The point defect Pb_Li (3-fold site) in rhombohedral octalithium stannate (space group R-3) (12.5% Pb) was studied in WC (remark: doubtful: the moment doesn't fit the electron count, so bands are partly filled on this k-mesh), where its net spin magnetic moment per cell equals 0.634 μB and its max. atomic spin moment m_s equals 0.145 μB.
The point defect Fe_Mn in perovskite rubidium trifluoromanganate (1 in 8) was studied in PBE+U, where its net spin magnetic moment per cell equals 1 μB and its max. atomic spin moment m_s equals 4.691 μB.
Within r2SCAN+D4, Si substituting for Al (site 1 of 2) in In5Al2P7 (space group Cm) (1 in 6) (remark: doubtful) is found to have a net spin magnetic moment per cell of 0.375 μB and a max. atomic spin moment m_s of 0.054 μB.
Within DFT-PBEsol, a neutral As vacancy (site 2 of 2) in Al6SbAs5 (space group P31m) (36-atom cell) (remark: doubtful: the moment doesn't fit the electron count, so bands are partly filled on this k-mesh) is found to have a net spin magnetic moment per cell of 0.553 μB and a max. atomic spin moment m_s of 0.043 μB.
Within DFT (r2SCAN), Au substituting for Pt in Cs2PtC2 (space group P-3m1) (1 in 6) (remark: doubtful) is found to have a net spin magnetic moment per cell of 0.993 μB.
Within DFT-PBEsol, a neutral Si vacancy (site 2 of 2) in α-Si3N4 (space group P31c) (28-atom cell) is found to have a net spin magnetic moment per cell of 3.999 μB.
Within rVV10, the point defect Cl_Se in hexagonal MoSSe (space group P-6m2) (1 in 8) (remark: doubtful) is found to have a net spin magnetic moment per cell of 0.228 μB and a max. atomic spin moment m_s of 0.050 μB.
Within PBE+D3(BJ), the point defect Ge_Al in wurtzite aluminium nitride (under -0.5% of biaxial strain in the (0001) plane, 1 in 18) (remark: doubtful) is found to have a net spin magnetic moment per cell of 0.926 μB.
A neutral N interstitial in Ge3N4 (space group I-43d) (28-atom cell) was studied in PBE+D3, where its net spin magnetic moment per cell equals 1 μB and its max. atomic spin moment m_s equals 0.305 μB.
Within PW91, the point defect V_Sn⁰ in trigonal SnSi2C3 (space group P3m1) (24-atom cell) (remark: doubtful: the moment doesn't fit the electron count, so bands are partly filled on this k-mesh) is found to have a net spin magnetic moment per cell of 1.123 μB and a max. atomic spin moment m_s of 0.228 μB.
Within rev-vdW-DF2, a neutral Hf vacancy in HfSnS4 (space group P-3m1) (24-atom cell) (remark: doubtful: the moment doesn't fit the electron count, so bands are partly filled on this k-mesh) is found to have a net spin magnetic moment per cell of 1.438 μB and a max. atomic spin moment m_s of 0.153 μB.
Within WC, the point defect Sn_V in alpha-divanadium pentoxide (space group Pmmn) (25% Sn) is found to have a net spin magnetic moment per cell of 0.927 μB and a max. atomic spin moment m_s of 0.499 μB.
As substituting for Si in SrCaSi (space group Pnma) (25% As) was studied in DFT-PBE (remark: doubtful), where its net spin magnetic moment per cell equals 0.200 μB and its max. atomic spin moment m_s equals 0.041 μB.
The point defect Sb_Cu in orthorhombic GeCu2O4 (space group Fddd) (1 in 8) was studied in DFT-PBEsol (remark: doubtful), where its net spin magnetic moment per cell equals 0.086 μB.
Within vdW-DF, V substituting for W in Na2WO4 (space group Fd-3m) (1 in 4) is found to have a net spin magnetic moment per cell of 1 μB and a max. atomic spin moment m_s of 0.264 μB.
Within r2SCAN+D3(BJ), the point defect V_Sn⁰ in dicesium tin hexaiodide double perovskite (36-atom cell) is found to have a net spin magnetic moment per cell of 4 μB and a max. atomic spin moment m_s of 0.571 μB.